First-principles data

| compound | case | theory | remark | result |
|---|---|---|---|---|
| MgZnO2 (Pmc21) with Sb on 3.12% of the Mg sites (6.6×10²⁰ cm⁻³) | ordered alloy, periodic array of neutral dopants, at the undoped r2SCAN lattice, no spin-orbit coupling | LAK on r²SCAN geometries | not checked against measurements | ΔE_VBM (doped minus undoped, host cores aligned) 0.001 eV; unfolded weight at the valence band edge Ev 91 %; Sb contribution to the valence band maximum 0.0 %; conduction-band shift ΔEc relative to the undoped crystal, aligned at the host cores 0.150 eV; spectral weight PKm(k) of the conduction band edge state 89 %; Sb share of the CB edge 4.9 % |
| rutile GeO2:Sn (P42/mnm) with Sn_Ge on 6.25% of Ge sites, 2.2×10²¹ cm⁻³ | without spin-orbit coupling, periodic arrangement of neutral dopant atoms, undoped bulk r2SCAN cell dimensions | DFT-r2SCAN | not checked against measurements | ΔE_VBM (doped minus undoped, host cores aligned) -0.023 eV; unfolded weight at the valence band edge Ev 99 %; Sn contribution to the valence band maximum 0.0 %; conduction-band shift ΔEc relative to the undoped crystal, aligned at the host cores 0.122 eV; spectral weight PKm(k) of the conduction band edge state 99 %; Sn share of the CB edge 3.0 % |
| InP (F-43m) at a substitutional Hf doping level of 6.1×10²⁰ cm⁻³ (In-site dopant fraction x = 3.12%) | periodically repeated neutral impurity, at the pure host's r2SCAN+rVV10 lattice constants, SOC not included | LAK on r²SCAN geometries | not checked against measurements; dopant states pin the Fermi level, so the carrier count is an estimate | ΔE_VBM (doped minus undoped, host cores aligned) -0.094 eV; unfolded weight at the valence band edge Ev 93 %; Hf contribution to the valence band maximum 1.8 %; exchange splitting of the valence band maximum (minority minus majority spin) 0.007 eV; conduction-band shift ΔEc relative to the undoped crystal, aligned at the host cores 0.043 eV; spectral weight PKm(k) of the conduction band edge state 97 % |
| 2H-stacked MoSe2 (P63/mmc) in which antimony substitutes for 2.08% of the selenium atoms (impurity density 6.7×10²⁰ cm⁻³) | ordered uncharged dopants in a bulk layered crystal, r2SCAN+rVV10-optimized lattice of the undoped material, spin-orbit effects ignored | LAK on r²SCAN+rVV10 geometries | not checked against measurements | ΔE_VBM (doped minus undoped, host cores aligned) 0.076 eV; unfolded weight at the valence band edge Ev 95 %; Sb contribution to the valence band maximum 3.6 %; conduction-band shift ΔEc relative to the undoped crystal, aligned at the host cores 0.020 eV; spectral weight PKm(k) of the conduction band edge state 98 %; Sb share of the CB edge 0.4 % |
| AlSb (F-43m) at a substitutional C doping level of 2.7×10²⁰ cm⁻³ (Al-site dopant fraction x = 1.56%) | periodically repeated neutral impurity, at the pure host's r2SCAN+rVV10 lattice constants, SOC not included | TASK on r²SCAN geometries | not checked against measurements | ΔE_VBM (doped minus undoped, host cores aligned) 0.009 eV; unfolded weight at the valence band edge Ev 99 %; C contribution to the valence band maximum 0.3 %; exchange splitting of the valence band maximum (minority minus majority spin) 0.008 eV; conduction-band shift ΔEc relative to the undoped crystal, aligned at the host cores -0.036 eV; spectral weight PKm(k) of the conduction band edge state 67 % |
| GaSb (F-43m) at a substitutional S doping level of 2.7×10²⁰ cm⁻³ (Sb-site dopant fraction x = 1.56%) | periodically repeated neutral impurity, at the pure host's r2SCAN+rVV10 lattice constants, SOC not included | LAK on r²SCAN geometries | not checked against measurements | ΔE_VBM (doped minus undoped, host cores aligned) -0.039 eV; unfolded weight at the valence band edge Ev 97 %; S contribution to the valence band maximum 0.4 % |
| R3m phase of InGaZnO4 with tungsten impurities occupying 4% of the indium lattice sites (4.9×10²⁰ per cm³) | Ga and Zn on distinct layers, neutral supercell dopants, host r2SCAN lattice constants, 3m site symmetry, SOC neglected | LAK on r²SCAN geometries | not checked against measurements; dopant states pin the Fermi level, so the carrier count is an estimate | ΔE_VBM (doped minus undoped, host cores aligned) -0.002 eV; unfolded weight at the valence band edge Ev 99 %; W contribution to the valence band maximum 0.0 %; exchange splitting of the valence band maximum (minority minus majority spin) 0.001 eV; conduction-band shift ΔEc relative to the undoped crystal, aligned at the host cores 0.001 eV; spectral weight PKm(k) of the conduction band edge state 87 % |
| BP (F-43m) with Be on 3.12% of the B sites (1.3×10²¹ cm⁻³) | periodic array of neutral dopants, at the undoped r2SCAN lattice, no spin-orbit coupling | LAK on r²SCAN geometries | not checked against measurements | ΔE_VBM (doped minus undoped, host cores aligned) 0.171 eV; unfolded weight at the valence band edge Ev 94 %; Be contribution to the valence band maximum 3.1 %; conduction-band shift ΔEc relative to the undoped crystal, aligned at the host cores 0.094 eV; spectral weight PKm(k) of the conduction band edge state 98 %; Be share of the CB edge 0.7 % |
| F-43m SiGe with [Cd_Si] = 1.5×10²¹ cm⁻³ (6.25% of Si sites) | ordered alloy, periodically repeated neutral dopants, lattice constants fixed at the undoped r2SCAN values, no SOC | TASK on r²SCAN geometries | not checked against measurements | ΔE_VBM (doped minus undoped, host cores aligned) 0.547 eV; unfolded weight at the valence band edge Ev 71 %; Cd contribution to the valence band maximum 9.9 %; conduction-band shift ΔEc relative to the undoped crystal, aligned at the host cores 0.163 eV; spectral weight PKm(k) of the conduction band edge state 94 %; Cd share of the CB edge 2.1 % |
| P-4m2 Si3Ge with 7.5×10²⁰ Ti atoms/cm³ occupying 6.25% of the Ge positions | ordered alloy, periodically repeated neutral dopants, lattice constants fixed at the undoped r2SCAN values, no SOC | DFT-r2SCAN | not checked against measurements | ΔE_VBM (doped minus undoped, host cores aligned) -0.129 eV; unfolded weight at the valence band edge Ev 87 %; Ti contribution to the valence band maximum 13 % |
| InSb (F-43m) at a substitutional N doping level of 9.0×10²⁰ cm⁻³ (Sb-site dopant fraction x = 6.25%) | periodically repeated neutral impurity, at the pure host's r2SCAN+rVV10 lattice constants, SOC not included | DFT-r2SCAN | not checked against measurements; the doped cell's gap is inverted; the doped cell is a semimetal | ΔE_VBM (doped minus undoped, host cores aligned) -0.081 eV; unfolded weight at the valence band edge Ev 85 %; N contribution to the valence band maximum 2.2 %; conduction-band shift ΔEc relative to the undoped crystal, aligned at the host cores -0.793 eV; spectral weight PKm(k) of the conduction band edge state 68 %; N share of the CB edge 4.2 % |
| GaSb (F-43m) at a substitutional Si doping level of 5.5×10²⁰ cm⁻³ (Ga-site dopant fraction x = 3.12%) | periodically repeated neutral impurity, at the pure host's r2SCAN+rVV10 lattice constants, SOC not included | TASK on r²SCAN geometries | not checked against measurements | ΔE_VBM (doped minus undoped, host cores aligned) -0.051 eV; unfolded weight at the valence band edge Ev 99 %; Si contribution to the valence band maximum 0.3 %; conduction-band shift ΔEc relative to the undoped crystal, aligned at the host cores -0.080 eV; spectral weight PKm(k) of the conduction band edge state 98 %; Si share of the CB edge 4.6 % |
| GaP (F-43m) at a substitutional Be doping level of 7.7×10²⁰ cm⁻³ (Ga-site dopant fraction x = 3.12%) | without spin-orbit coupling, periodic arrangement of neutral dopant atoms, undoped bulk r2SCAN cell dimensions | LAK on r²SCAN geometries | not checked against measurements | ΔE_VBM (doped minus undoped, host cores aligned) 0.059 eV; unfolded weight at the valence band edge Ev 99 %; Be contribution to the valence band maximum 0.7 %; conduction-band shift ΔEc relative to the undoped crystal, aligned at the host cores 0.058 eV; spectral weight PKm(k) of the conduction band edge state 99 %; Be share of the CB edge 0.5 % |
| heavily Zn-doped 4H-SiC (P6_3mc) with 2.78% substitution on the C sublattice (1.3×10²¹ cm⁻³) | r2SCAN cell dimensions of the dopant-free crystal, periodic neutral dopants, h site 4-fold coordinated by Si, local point group 3m, spin-orbit effects excluded | LAK on r²SCAN geometries | not checked against measurements; another form is close in energy, and other methods may prefer it | ΔE_VBM (doped minus undoped, host cores aligned) -0.158 eV; unfolded weight at the valence band edge Ev 78 %; Zn contribution to the valence band maximum 0.7 %; exchange splitting of the valence band maximum (minority minus majority spin) 0.033 eV; conduction-band shift ΔEc relative to the undoped crystal, aligned at the host cores 0.030 eV; spectral weight PKm(k) of the conduction band edge state 92 % |
| silicon-doped γ-InSe, R3m, with Si substituting for 3.12% of the In atoms (5.3×10²⁰ /cm³) | bulk, neutral dopants in a periodic supercell, site with 3 Se and 1 In neighbors above the layer midplane (along z), pristine r2SCAN+rVV10 lattice constants, 3m site symmetry, SOC neglected | LAK on r²SCAN+rVV10 geometries | not checked against measurements; another form is close in energy, and other methods may prefer it | ΔE_VBM (doped minus undoped, host cores aligned) -0.048 eV; unfolded weight at the valence band edge Ev 97 %; Si contribution to the valence band maximum 0.4 %; conduction-band shift ΔEc relative to the undoped crystal, aligned at the host cores -0.104 eV; spectral weight PKm(k) of the conduction band edge state 95 %; Si share of the CB edge 2.4 % |
| 2H polytype of MoTe2 (P63/mmc) with selenium replacing 6.25% of the tellurium (1.6×10²¹ dopant atoms per cm³) | ordered uncharged dopants in a bulk layered crystal, r2SCAN+rVV10-optimized lattice of the undoped material, spin-orbit effects ignored | LAK on r²SCAN+rVV10 geometries | not checked against measurements | ΔE_VBM (doped minus undoped, host cores aligned) 0.023 eV; unfolded weight at the valence band edge Ev 98 %; Se contribution to the valence band maximum 2.3 %; conduction-band shift ΔEc relative to the undoped crystal, aligned at the host cores 0.008 eV; spectral weight PKm(k) of the conduction band edge state 88 %; Se share of the CB edge 1.1 % |
| InAlP2(P-4m2):Se_P 6.25%, 1.4×10²¹ cm⁻³ | ordered alloy, periodically repeated neutral dopants, lattice constants fixed at the undoped r2SCAN values, no SOC | DFT-r2SCAN | not checked against measurements | ΔE_VBM (doped minus undoped, host cores aligned) -0.103 eV; unfolded weight at the valence band edge Ev 97 %; Se contribution to the valence band maximum 2.9 %; conduction-band shift ΔEc relative to the undoped crystal, aligned at the host cores -0.084 eV; spectral weight PKm(k) of the conduction band edge state 93 %; Se share of the CB edge 3.4 % |
| F-43m SiGe with [Be_Si] = 1.5×10²¹ cm⁻³ (6.25% of Si sites) | ordered alloy, periodically repeated neutral dopants, lattice constants fixed at the undoped r2SCAN values, no SOC | HSE06 on r²SCAN geometries | not checked against measurements | ΔE_VBM (doped minus undoped, host cores aligned) 0.320 eV; unfolded weight at the valence band edge Ev 94 %; Be contribution to the valence band maximum 4.5 %; conduction-band shift ΔEc relative to the undoped crystal, aligned at the host cores 0.147 eV; spectral weight PKm(k) of the conduction band edge state 99 %; Be share of the CB edge 1.1 % |
| β-Ga2O3 (C2/m) with Re on 8.33% of the Ga sites (3.2×10²¹ cm⁻³) | periodic array of neutral dopants, site beside 6 O, at the undoped r2SCAN lattice, no spin-orbit coupling | LAK on r²SCAN geometries | not checked against measurements; dopant states pin the Fermi level, so the carrier count is an estimate | ΔE_VBM (doped minus undoped, host cores aligned) -0.103 eV; unfolded weight at the valence band edge Ev 96 %; Re contribution to the valence band maximum 0.3 %; exchange splitting of the valence band maximum (minority minus majority spin) 0.041 eV; conduction-band shift ΔEc relative to the undoped crystal, aligned at the host cores 0.150 eV; spectral weight PKm(k) of the conduction band edge state 85 % |
| P6₃mc phase of GaN with 1.39% of its nitrogen atoms replaced by antimony (6.1×10²⁰ cm⁻³) | without spin-orbit coupling, periodic arrangement of neutral dopant atoms, undoped bulk r2SCAN cell dimensions | DFT-r2SCAN | not checked against measurements | ΔE_VBM (doped minus undoped, host cores aligned) -0.105 eV; unfolded weight at the valence band edge Ev 82 %; Sb contribution to the valence band maximum 1.6 %; conduction-band shift ΔEc relative to the undoped crystal, aligned at the host cores 0.028 eV; spectral weight PKm(k) of the conduction band edge state 96 %; Sb share of the CB edge 0.5 % |
| F-43m InP with [B_In] = 1.2×10²¹ cm⁻³ (6.25% of In sites) | periodically repeated neutral impurity, at the pure host's r2SCAN+rVV10 lattice constants, SOC not included | HSE06 on r²SCAN geometries | not checked against measurements | ΔE_VBM (doped minus undoped, host cores aligned) 0.000 eV; unfolded weight at the valence band edge Ev 90 %; B contribution to the valence band maximum 0.7 %; conduction-band shift ΔEc relative to the undoped crystal, aligned at the host cores -0.225 eV; spectral weight PKm(k) of the conduction band edge state 93 %; B share of the CB edge 3.3 % |
| InAs (F-43m) at a substitutional Hg doping level of 5.6×10²⁰ cm⁻³ (In-site dopant fraction x = 3.12%) | periodically repeated neutral impurity, at the pure host's r2SCAN+rVV10 lattice constants, SOC not included | TASK on r²SCAN geometries | not checked against measurements | ΔE_VBM (doped minus undoped, host cores aligned) 0.112 eV; unfolded weight at the valence band edge Ev 94 %; Hg contribution to the valence band maximum 3.6 %; conduction-band shift ΔEc relative to the undoped crystal, aligned at the host cores 0.031 eV; spectral weight PKm(k) of the conduction band edge state 100 %; Hg share of the CB edge 1.7 % |
| P-4m2 Si3Ge with 7.5×10²⁰ Pb atoms/cm³ occupying 6.25% of the Ge positions | ordered alloy, periodically repeated neutral dopants, lattice constants fixed at the undoped r2SCAN values, no SOC | HSE06 on r²SCAN geometries | not checked against measurements | ΔE_VBM (doped minus undoped, host cores aligned) 0.049 eV; unfolded weight at the valence band edge Ev 97 %; Pb contribution to the valence band maximum 3.8 %; conduction-band shift ΔEc relative to the undoped crystal, aligned at the host cores -0.051 eV; spectral weight PKm(k) of the conduction band edge state 97 %; Pb share of the CB edge 5.4 % |
| Zr-doped MgZnO2 (Pmc2₁) with 3.12% of the Mg sites replaced by Zr (6.6×10²⁰ cm⁻³) | ordered alloy, periodically repeated neutral dopants, lattice constants fixed at the undoped r2SCAN values, no SOC | TASK on r²SCAN geometries | not checked against measurements | ΔE_VBM (doped minus undoped, host cores aligned) -0.008 eV; unfolded weight at the valence band edge Ev 90 %; Zr contribution to the valence band maximum 0.0 %; conduction-band shift ΔEc relative to the undoped crystal, aligned at the host cores -0.151 eV; spectral weight PKm(k) of the conduction band edge state 98 %; Zr share of the CB edge 1.0 % |
| InGaZnO4 (R3m) with Te on 11.1% of the In sites (1.4×10²¹ cm⁻³) | crystal with Ga and Zn in separate layers, periodic array of neutral dopants, at the undoped r2SCAN lattice, site symmetry m, no spin-orbit coupling | TASK on r²SCAN geometries | not checked against measurements; another form is close in energy, and other methods may prefer it | ΔE_VBM (doped minus undoped, host cores aligned) 0.034 eV; unfolded weight at the valence band edge Ev 99 %; Te contribution to the valence band maximum 0.0 %; conduction-band shift ΔEc relative to the undoped crystal, aligned at the host cores 0.193 eV; spectral weight PKm(k) of the conduction band edge state 80 %; Te share of the CB edge 5.9 % |
| Zn2SnO4 (P4122) with a 3.12% Sb fraction on the Zn sublattice (7.7×10²⁰ cm⁻³) | periodically repeated neutral dopants, site with 4 O neighbors and point symmetry 2, r2SCAN lattice constants of the pristine host, no SOC | TASK on r²SCAN geometries | not checked against measurements | ΔE_VBM (doped minus undoped, host cores aligned) -0.031 eV; unfolded weight at the valence band edge Ev 97 %; Sb contribution to the valence band maximum 0.0 %; conduction-band shift ΔEc relative to the undoped crystal, aligned at the host cores 0.193 eV; spectral weight PKm(k) of the conduction band edge state 82 %; Sb share of the CB edge 4.0 % |
| HfS2 (P-3m1) with V replacing 2.08% of the Hf atoms, i.e. 3.1×10²⁰ V atoms per cm³ | ordered uncharged dopants in a bulk layered crystal, r2SCAN+rVV10-optimized lattice of the undoped material, spin-orbit effects ignored | LAK on r²SCAN+rVV10 geometries | not checked against measurements | ΔE_VBM (doped minus undoped, host cores aligned) 0.008 eV; unfolded weight at the valence band edge Ev 100 %; V contribution to the valence band maximum 0.1 %; exchange splitting of the valence band maximum (minority minus majority spin) -0.003 eV; conduction-band shift ΔEc relative to the undoped crystal, aligned at the host cores 0.022 eV; spectral weight PKm(k) of the conduction band edge state 83 % |
| GaAs (F-43m) at a substitutional Ti doping level of 6.9×10²⁰ cm⁻³ (Ga-site dopant fraction x = 3.12%) | without spin-orbit coupling, r2SCAN cell size and shape kept as before doping, periodically spaced neutral dopants, local point group -42m | DFT-r2SCAN | not checked against measurements; another form is close in energy, and other methods may prefer it | ΔE_VBM (doped minus undoped, host cores aligned) -0.102 eV; unfolded weight at the valence band edge Ev 92 %; Ti contribution to the valence band maximum 4.6 %; exchange splitting of the valence band maximum (minority minus majority spin) 0.018 eV; conduction-band shift ΔEc relative to the undoped crystal, aligned at the host cores 0.057 eV; spectral weight PKm(k) of the conduction band edge state 91 % |
| P63mc ZnO containing 2.6×10²¹ cm⁻³ of P_Zn substitutional defects (6.25% of Zn sites) | neutral dopant array, unrelaxed cell (undoped r2SCAN lattice), site symmetry m, SOC off | DFT-r2SCAN | not checked against measurements | ΔE_VBM (doped minus undoped, host cores aligned) -0.035 eV; unfolded weight at the valence band edge Ev 63 %; P contribution to the valence band maximum 0.5 %; conduction-band shift ΔEc relative to the undoped crystal, aligned at the host cores 0.564 eV; spectral weight PKm(k) of the conduction band edge state 67 %; P share of the CB edge 12 % |
| InP (F-43m) at a substitutional Mn doping level of 6.1×10²⁰ cm⁻³ (In-site dopant fraction x = 3.12%) | supercell with periodic neutral dopants, lattice constants from r2SCAN+rVV10 for the undoped host, -43m site, no spin-orbit | TASK on r²SCAN geometries | not checked against measurements | ΔE_VBM (doped minus undoped, host cores aligned) 0.078 eV; unfolded weight at the valence band edge Ev 85 %; Mn contribution to the valence band maximum 6.7 %; exchange splitting of the valence band maximum (minority minus majority spin) -0.284 eV; conduction-band shift ΔEc relative to the undoped crystal, aligned at the host cores 0.064 eV; spectral weight PKm(k) of the conduction band edge state 97 % |
| F-43m ZnSe with [Na_Zn] = 1.4×10²¹ cm⁻³ (6.25% of Zn sites) | without spin-orbit coupling, periodic arrangement of neutral dopant atoms, undoped bulk r2SCAN cell dimensions | TASK on r²SCAN geometries | not checked against measurements | ΔE_VBM (doped minus undoped, host cores aligned) 0.115 eV; unfolded weight at the valence band edge Ev 93 %; Na contribution to the valence band maximum 0.1 %; conduction-band shift ΔEc relative to the undoped crystal, aligned at the host cores 0.237 eV; spectral weight PKm(k) of the conduction band edge state 92 %; Na share of the CB edge 0.1 % |
| cubic BN (F-43m) with Sn on 1.56% of the B sites (1.3×10²¹ cm⁻³) | periodic array of neutral dopants, at the undoped r2SCAN lattice, no spin-orbit coupling | DFT-r2SCAN | not checked against measurements | ΔE_VBM (doped minus undoped, host cores aligned) -0.019 eV; unfolded weight at the valence band edge Ev 96 %; Sn contribution to the valence band maximum 1.0 %; conduction-band shift ΔEc relative to the undoped crystal, aligned at the host cores -0.109 eV; spectral weight PKm(k) of the conduction band edge state 98 %; Sn share of the CB edge 7.7 % |